* Co2Al9 (101)/Li2O (111) junction: r2SCAN+rVV10 (remark: this method failed a lab check: work of separation) ideal work of separation 0.93 J/m^2